Simulation summary

At the LAK on r2SCAN geometries level, an O atom (bonded to 2 Ga and 1 Zn; to 2 Ga and 2 Zn without the defect; 2.24 Å from the defect) at an O vacancy (charge +2; the missing O was bonded to 2 Ga and 1 Zn; nearest metals Zn at 1.8 Å, Ga at 2.2 Å, Ga at 2.3 Å, Zn at 2.9 Å and Zn at 3.4 Å) in non-crystalline InGaZnO4 (remark: such values missed their lab check; a learned potential made the glass) shows a quadrupole coupling C_Q of ¹⁷O of 4.87 MHz.